First-principles data

r2SCAN+rVV10 gives HfCl2IBr in Pc an E_f of -1.87 eV per atom. PBEsol predicts that Ba2O6PbZr in #225 has a bulk modulus B of 142 GPa. PBEsol gives CuAgMnSnSe4 in I-4 an E_f of -0.24 eV per atom. rVV10 predicts that Ba4AgAs in P2/m has an E_f of -0.48 eV per atom. r2SCAN gives CeGa6Ir2La in #38 (biaxially strained by -1% in the (001) plane) a volume per atom of 19.3 Å3/atom. HSE06 predicts that Pt2W in #63 (remark: doubtful: it includes the strain energy of another functional's geometry) has an E_f of -0.40 eV per atom. SevenNet-l3i5 (machine-learned potential) predicts that In3Ni3Rh3Sc2Y in #44 has a volume per atom of 16.9 Å3/atom. PBEsol predicts that Ag2Se2SnTe in #36 has a volume per atom of 28.7 Å3/atom. r2SCAN gives tantalum disilicide in #129 a room-temperature resistivity of 21.0 micro-ohm cm. Experimentally, TaSi2 (P6222) has a resistivity of 46 μΩ cm (silicide on bulk Si). PBEsol gives Ba4MgIn in P4/mmm a frequency of the lowest Γ-point optical mode (negative values denote imaginary frequencies) of 27.34 cm⁻¹. PBEsol gives CoIr10Ni in #139 a N(E) within ~0.4 eV of EF of 1.077 states/eV per atom, a spin polarization around the Fermi energy of -9.46 %, a polycrystalline shear modulus in the Voigt-Reuss-Hill approximation of 215.4 GPa, a modulus of elasticity (Hill average) of 536.8 GPa, a highest phonon frequency at q = 0 for the cell used in the calculation of 255.8 cm⁻¹ and a maximum atom-resolved spin moment of 1.350 μB. PBEsol+DMFT gives HfZrVN3 in P3m1 (on the lattice of HfZrTiN3) a maximum PM-phase persistent d-shell moment of 1.985 μB and a maximum instantaneous local moment of a d shell of 2.448 μB. MACE-MPA-0 (machine-learned potential) gives ordered In0.75Ga0.25P in #156 a frequency of the lowest Γ-point optical mode (negative values denote imaginary frequencies) of 47.46 cm⁻¹. OFR2 predicts that W2RhC in P63/mmc has a N(E) within ~0.2 eV of EF of 0.601 states/eV per atom. HSE06 gives CuHg2ScSe4 in #82 a calculated Eg (direct) of 1.623 eV. TASK gives AgNaO in #67 a me* of 1.24 m_e.